Computed values

Q: What does PBE+D3(BJ) give for HfSSe [C2/m] (remark: doubtful)?
A: The me* is 0.43 m0.

Task: estimate the PBE result for barium indium niobate [P4/mmm, #123] (under 6 GPa pressure).
Answer: V/N 14.2 Å^3/atom

Task: estimate the PET-OMAD-S (machine-learned potential) result for Ba2TiSnO6 [P4mm, #99].
Answer: V/N 13.4 Å^3/atom

Q: What does PET-MAD-S 1.6 (machine-learned potential) give for Ge9C [Cm, #8] (-1.5% (010) biaxial strain)?
A: The V/N is 19.9 Å^3/atom.

Q: What does PBEsol give for TiSiO4 [F-43m] (started as F-43m)?
A: The me* is 3.57 m0.

Task: estimate the PBE result for Fe3RhN [Pm-3m, #221] (+1.6% (111) biaxial strain) (remark: doubtful).
Answer: V/N 11.6 Å^3/atom

Q: What does PET-OMAD-S (machine-learned potential) give for zeta-Fe2N-type tungsten hemicarbide?
A: The bulk modulus is 329 GPa.

Task: estimate the PBE result for MgCdZn2Te4 [Pm, #6] (-1.5% (001) biaxial strain).
Answer: me* 0.10 m0

Q: What does MACE-MPA-0+D3(BJ) (machine-learned potential) give for K3Ca2SbO6 [Fddd] (-3.6% uniaxial strain along [010], other dimensions held)?
A: The strain energy is 10.24 meV per atom and the uniaxial stress (tension positive) is -6.555 GPa.

Task: estimate the PBE+D3 result for calcium difluoride [Fm-3m, #225].
Answer: E_f -3.96 eV atom⁻¹
As measured, it has a formation enthalpy of -1220 kJ/mol (298 K).

Q: What does PBEsol give for tetragonal germanium(IV) oxide (+0.5% (001) biaxial strain)?
A: The me* is 0.23 m0.

Q: What does LDA give for MnCoNi [I4mm, #107]?
A: The magnetic moment per atom is 0.00 Bohr magnetons per atom.